optB88-vdW//rev-vdW-DF2 gives the reaction RuCp2* + O* → Ru(Cp)* + cyclo[CH(O)CHCHCHCH]* on Ru(10-11) (remark: the same calculation in rev-vdW-DF2 missed its lab check; the path may rise further; only an estimate, as no saddle converged) a reaction barrier referenced to the separately adsorbed reactants of 1.34 eV.
optB88-vdW//PBE0-D3(BJ) predicts that the gas-phase reaction AlFI2 → AlI2 + F (remark: not checked against measurements) has an enthalpy of reaction at 298 K of 621.8 kJ mol⁻¹.
RPBE//rev-vdW-DF2 gives the breakup of the adsorbed acetylacetonate complex Al(CH3CH(CH2)CH3)(acac) into the adsorbates Al(acac) and CH3CH(CH2)CH3 on aluminum/iridium-terminated IrAl(110) (acac: acetylacetonate) (remark: this method puts whole depositions too far uphill) a reaction energy relative to isolated adsorbed species, without coadsorbate interactions of -0.75 eV.
rev-vdW-DF2 gives the band of the torsion of NH2 bonded to Ga (the 4th highest in wavenumber of 4 such; 2 modes per cell) on GaN(0001) surface with 75% of the surface Ga sites terminated by NH2 and 25% by NH3 (cell area 1.0 nm²) (remark: not checked against measurements; the slab has an unscreened polarization field; less sure, as it couples to atoms that were held) an I_IR per cell (E ⊥ surface) of 0.0 km/mol.
GGA-PBEsol gives Cu_4/H:Ge(100)-(2×1), each dimer atom singly H-capped (most stable cluster geometry obtained, surface reaction not included) (remark: the same calculation in r2SCAN+rVV10 missed its lab check; may include a change of the surface itself; rests on an intact structure that is metastable against reacting with the surface; the flat form isn't level) a formation energy per atom relative to the bulk metal of 1.27 eV, a cohesive energy per atom of the adsorbed cluster, including its bonding to the surface, vs. free atoms (positive = bound) of 2.81 eV and a splitting energy into 2-atom + 2-atom adsorbed clusters of 1.12 eV.
ωB97M-V/SMD//B3LYP-D4 gives the fourth transition state in the aqueous cleavage of the Si-N bond of SiF3-NH2 (a cluster model of silicon nitride) by OH⁻ (3 further explicit waters, etchant at 1 mol/L, associative path; at this point: H transfer) a WBI of the Si–N bond to the leaving group of 0.42, an IAO-derived charge of the silicon center of 1.98 e and an IAO-derived partial atomic charge on the N being displaced of -0.78 e.
r²SCAN+rVV10//rev-vdW-DF2 predicts that surface-bound C6H6 on the Si-terminated (112) plane of tetragonal-phase WSi2 (surface cell area 1.66 nm²) (remark: not checked against measurements; a forced packing, past saturation; lies above a mixture of thinner and denser layers in rev-vdW-DF2) has a mean energy of adsorption per adsorbed species at 3.0 nm⁻² (more negative = stronger binding, zero = unbound) of -0.11 eV.
r²SCAN predicts that a neutral lattice vacancy (VW) in W (Im-3m) (remark: not checked against measurements) has an energy of formation of 3.61 eV.
ωB97M-V//ωB97X-D3(BJ) gives the gas-phase dissociation OtBu⁺ (rearranged) → tBu + O⁺ (parent molecule: tert-butoxyl radical) (remark: not checked against measurements; unsure, as CCSD(T) disagrees) an E_diss at 0 K of 11.93 eV.
HSE06 (partly with r²SCAN force constants) + T-matrix and Boltzmann transport gives Cl on O's site in rutile GeO2 (P42/mnm) (charge +1, no free-carrier scattering, averaged over directions) (remark: the same calculation in r2SCAN missed its lab check on dopants that give free carriers; the defect's scattering is probably a little low; rough, as an atom is too loosely held to be harmonic) a threshold defect concentration (10% decrease in lattice thermal conductivity κ_lat, 300 K) of 3.7e+19 cm⁻³ and a threshold defect concentration (50% decrease in lattice thermal conductivity κ_lat, 300 K) of 6.8e+20 cm⁻³.
r²SCAN+rVV10 gives a 4-atom Ir cluster on Pt(111) (lowest form found, unreacted with the surface) (remark: this method missed its lab check; the program warned about an electronic state) a formation energy per atom relative to the bulk metal of 1.64 eV, a cohesive energy per atom of the adsorbed cluster, including its bonding to the surface, vs. free atoms (positive = bound) of 5.93 eV and a splitting energy into 2-atom + 2-atom adsorbed clusters of 1.64 eV.
GGA-PBEsol gives (Al + Ta)-doped rutile TiO2 (8-f.u. cell, Ti sites substituted with 1 Al and 1 Ta) (most stable configuration found, (110)-oriented film, 0% in-plane biaxial strain, Cm symmetry) (remark: not checked against measurements; for one orientation of the dopants) a lowest optical phonon frequency ω(Γ) for the 24-atom cell with no LO-TO correction of 52 cm^-1 and a highest Γ-point optical phonon frequency (24-atom cell, without LO-TO splitting) of 837 cm^-1.